Calculated properties

formula & space group & case & theory & remark & result \\
\hline
tetragonal Zn$_2$MnBa$_2$Sb$_2$O$_2$ & #139 & - & r²SCAN+rVV10 & - & enthalpy of formation -1.47 eV atom⁻¹ \\
rhombohedral ZrNiO$_3$ & #148 & - & DFT (PBEsol) & - & largest local spin magnetic moment μ$_{spin}$ 1.559 μ_B \\
KHBr2 & R-3m & - & optPBE-vdW & without LO-TO splitting & maximum zone-center phonon frequency (no LO-TO splitting) 772 cm^-1 \\
monoclinic Zr$_2$Hf$_2$SeS$_4$Te$_3$ & #6 & - & r²SCAN+D3(BJ) & - & density 5.945 g/cm3; avg. NN distance r$_{NN}$ 2.644 Å; length of lattice vector a 6.481 Å; unit-cell parameter b 3.735 Å; c-axis length 13.08 Å; angle between the a and c axes of the conventional cell 94.67 ° \\
orthorhombic AuK$_2$Br$_2$Cl$_2$ & #65 & - & r2SCAN meta-GGA & without LO-TO splitting & maximum zone-center phonon frequency (no LO-TO splitting) 261 cm^-1 \\
trigonal Sn$_2$BaTe$_3$ & #164 & - & HSE06 hybrid DFT & - & calculated min. direct gap 1.162 eV \\
monoclinic SnZnCu$_2$Se$_3$Te & #8 & biaxially strained by -1.2% in the (001) plane & PET-MAD-S 1.6 (machine-learned potential) & - & energy relative to the unstrained structure 1.428 meV atom⁻¹; mean in-plane stress σ$_∥$ (positive = tensile) -0.803 GPa \\
Li2NaAuO & P4/mmm & - & DFT (PBEsol) & - & m$_e$* 0.28 mₑ \\
cubic InP & #216 & +2.4% [110] uniaxial strain, lateral dimensions fixed & OFR2 & - & energy relative to the unstrained structure 5.095 meV atom⁻¹; stress along the uniaxial loading direction (positive for tension) 2.712 GPa \\
AgScPbO4 & I-4, #82 & fixed AgScGeO4 cell & SCAN & - & calculated energy gap 0.54 eV \\
Sn3Si2C & Cm & - & r2SCAN meta-GGA & - & volume per atom 22.6 Å³ per atom \\
tetragonal In$_5$GaCa & #123 & - & vdW-DF & doubtful: it includes the strain energy of another functional's geometry & enthalpy of formation -0.11 eV atom⁻¹ \\
tetragonal Li$_4$NI & #129 & - & r²SCAN+D3(BJ) & - & volume per atom 20.8 Å³ per atom \\
triclinic Bi$_3$SbS$_4$Br$_4$ & #1 & biaxially strained by +2.4% in the (100) plane & r²SCAN+D3(BJ) & - & longest Sb bond length in the first coordination shell 2.550 Å; strain component in the direction normal to (100) -2.106 % \\
FeSi-type AlPt & - & - & MACE-MPA-0 (machine-learned potential) & - & volume per atom 14.7 Å³ per atom \\
Ba1 H2 Pt1 & R-3m, no. 166 & - & PET-MAD-S 1.6 (machine-learned potential) & - & volume per atom 18.4 Å³ per atom \\
orthorhombic AlGaNSb & #26 & - & DFT (PBEsol) & - & lowest ω$_{opt}$(Γ) (< 0 if imaginary) 43.69 cm^-1 \\
rhombohedral HfLi$_2$Cl$_6$ & #148 & -1% axial strain in the [11$\bar{2}$0] direction & r²SCAN+rVV10 & - & volume per atom 22.0 Å³ per atom \\
PdRu7Si4 & I-42m & - & mBEEF & - & volume per atom 14.4 Å³ per atom \\
rhombohedral CaGeIn$_4$Se$_8$ & #160 & - & r2SCAN meta-GGA & - & density 5.136 g/cm3; avg. NN distance r$_{NN}$ 2.687 Å; length of lattice vector a 8.228 Å; c-axis length 19.91 Å; mean distance between the selenium site and the 4 closest atoms 2.768 Å \\
rhombohedral Sn$_2$CaBr$_6$ & #166 & - & rVV10 & - & enthalpy of formation -1.48 eV atom⁻¹ \\
trigonal Ru$_2$Nb$_2$TaN$_5$ & #156 & - & SevenNet-l3i5 (machine-learned potential) & - & enthalpy of formation -0.37 eV atom⁻¹ \\
rhombohedral Pb$_2$Sc$_3$ & #166 & - & PET-OMAD-S (machine-learned potential) & - & lowest ω$_{opt}$(Γ) (< 0 if imaginary) 33.92 cm^-1 \\
BaMgCuAs2 & I-4m2 & - & DFT (PBEsol) & - & enthalpy of formation -0.69 eV atom⁻¹ \\
monoclinic Ga$_6$P$_3$NSb$_2$ & #8 & - & r2SCAN meta-GGA & doubtful: the cell and its end members may not have kept one structure & ΔE$_{mix}$ vs. Cm Ga$_3$P$_2$Sb and Cm Ga$_3$N$_2$Sb 59.96 meV atom⁻¹ \\
trigonal ordered Sn$_{0.125}$Si$_{0.875}$ & #156 & -2.4% axial strain in the [1$\bar{1}$00] direction & HSE06 hybrid DFT & - & mean density of states in a window of roughly ±0.2 eV centred on E$_F$ 0.039 states/eV per atom \\
cubic Na$_2$RbP & #225 & - & TASK & - & m$_e$* 0.25 mₑ \\
ZrTi5O2 & Imm2 & - & SevenNet-l3i5 (machine-learned potential) & doubtful: the cells may differ in a second way, such as a distortion that only some of them made, so their differences needn't come from the stated change & volume per atom 14.6 Å³ per atom \\
triclinic IBr$_3$ & #2 & at 3 gigapascals & rVV10 & - & lowest ω$_{opt}$(Γ) (< 0 if imaginary) 45.11 cm^-1 \\
orthorhombic NiPtCoMn & #47 & - & MACE-MPA-0 (machine-learned potential) & - & compression modulus 198 GPa \\
hexagonal BaO & #186 & constrained to the PbO lattice & r²SCAN+rVV10 & - & lowest ω$_{opt}$(Γ) (< 0 if imaginary) 31.76 cm^-1 \\
tetragonal Pd$_3$Zr & #139 & - & BEEF-vdW & - & mean density of states in a window of roughly ±0.2 eV centred on E$_F$ 0.381 states/eV per atom; average band velocity magnitude at E$_F$ 5.060 10⁵ m/s; orientationally averaged unscreened plasma frequency 4.354 eV; Drude ħω_p (ab-plane component) 4.329 eV; ω$_p$ ∥ c 4.405 eV; ⟨ρλ⟩ (orientational average) 15.79 10⁻¹⁶ Ω m² \\